DFT-HSE06 gives a 2D form of VOCl (Pmmn, no. 59) (1 layer) (remark: doubtful: this k-mesh is coarse for a metal) an ionization potential of 7.13 eV.

DFT-r2SCAN gives zinc-blende BePo a longitudinal speed of sound in a polycrystal of 3.674 km/s, a transverse speed of sound in a polycrystal of 2.196 km/s and an elastic Debye temperature of 246.5 K.